formula; space group; case; method; result
adsorbate-free AlN(10-10); -; neutral Ca atom on Al's site, 1.23 nm² cell; r²SCAN+rVV10; Bader charge of the Ca atom (in the sixth atomic layer) 1.42 e
ceria (CeO2); Fm-3m; Ca on Ce's site; DFT-r2SCAN; "Bader charge of the Ca atom (defect charge +1) 1.59 e; Bader charge of the Ca atom (defect charge -2) 1.60 e"
zinc blende CdS; F-43m, cubic; calcium at the cadmium position; DFT-r2SCAN; Bader charge of the Ca atom (defect charge 0) 1.51 e